Formula & System & Method & Remark & log10[uptake rate on W(110) / uptake rate on Si$_3$N$_4$] at 150 °C & log10[uptake rate on W(110) / uptake rate on Si$_3$N$_4$] at 250 °C & log10[uptake rate on W(110) / uptake rate on Si$_3$N$_4$] at 350 °C \\
\hline
W(110) (bare) against a-Si$_3$N$_4$ terminated by NH$_2$ at 4.3 per nm² and NH at 4.3 per nm² & initial uptake of bis(ethylbenzene)molybdenum after the inhibitor (dimethylamino)trimethylsilane (100 Pa; a layer with a one-molecule gap in each cell wherever it stays), precursor pressure of 10 Pa & transition-state theory on optB88-vdW//r2SCAN+rVV10 (no better than guessing on published processes) & r2SCAN+rVV10 missed its lab check on sticking probabilities; first steps on ideal surfaces, not a film's selectivity; one patch of a glass that a learned potential made; the slab has a lower form; this approach missed its lab check on selectivity; uptake on Si3N4 is rough; uptake on W(110) may be too high & 14.7 & 13.2 & 12.2 \\